NaPd<sub>3</sub>H<sub>2</sub> [Cmmm] was studied in the RPA on the volume (on PBEsol's orbitals), where its volume by the RPA equals 11.28 Å³ per atom.